First-principles data

Au5CuSn6 (P-31m), (11-20) surface, 11.2 Å film; optB88-vdW; work function 4.35 eV
CsCl-type FeSi, gallium dopant on a silicon site (Ga_{Si}), 1 out of 16; r2SCAN; density of states within about 0.4 eV of the Fermi level 0.155 states/eV per atom
AgCrO3F (C2/m, no. 12); DD-RSH-CAM; calculated widest gap near the Fermi level 4.169 eV; calculated gap between filled and empty levels 4.169 eV
CaBi2S4, neutral Bi vacancy in a sheet, 28-atom cell, from the pure elements; r2SCAN+D3(BJ)-ATM (remark: doubtful: a reported test of magnetic order or of stability may not show what is said of it); defect formation energy 2.92 eV
Mg2Cd3HgS6 (Cm, no. 8); HSE06; calculated widest gap near the Fermi level 2.275 eV; calculated gap between filled and empty levels 2.275 eV
Co4SiGe (Pmc21); PBEsol; density of states within about 0.4 eV of the Fermi level 1.072 states/eV per atom; spin polarisation near the Fermi level -8.05 %; largest spin moment on one atom 0.389 μB
La2CuSn6 (Amm2, no. 38), (010) facet, t_film = 8.9 Å; LDA; work function 4.13 eV
Ra2AuInO4 (P4/mmm), Mg substituting for Au, 1 in 4; r2SCAN (remark: doubtful: the cell's symmetry or starting geometry may have kept it from a lower structure); mean distance from the doped site to its 2 nearest neighbours 1.878 Å
MgTiNb2O8 (C2, no. 5), neutral vacant oxygen site (Va_{O}) (site 4 of 4), 24-atom supercell, referenced to the pure elements; PBEsol; defect formation energy 4.94 eV
MnFe5Pd2 (Pmmm, no. 47), neutral vacant palladium site (Va_{Pd}), 32-atom supercell, referenced to the pure elements; r2SCAN; defect formation energy 1.80 eV
Pd3In (Pm-3m, no. 221), (311) facet, t_film = 7.2 Å; r2SCAN; surface energy 1.48 J/m2
LaCO (C2/m, no. 12), (010) facet, t_film = 4.0 Å; r2SCAN; mean distance to the nearest neighbour 1.902 Å; distance between the film's outermost nuclei 2.044 Å; shortest distance between two atoms 1.255 Å
B20 PtAl (P2_13, no. 198), bismuth dopant on a platinum site (Bi_{Pt}), 1 out of 16; optB88-vdW (remark: doubtful: it includes the strain energy of another functional's geometry); substitution energy 4.73 eV
Ag3NO3Se (R3c, no. 161), phosphorus dopant on a selenium site (P_{Se}), 1 out of 4; PBEsol; substitution energy -5.03 eV
Sr2CaAg3 (P-3m1), (10-10) surface, 4.6 Å film; LDA (remark: doubtful: it includes the strain energy of another functional's geometry); surface energy 0.86 J/m2
SrPd4In6 (I-42m), (001) surface, 10.0 Å film; r2SCAN+D3(BJ)-ATM; surface energy 1.22 J/m2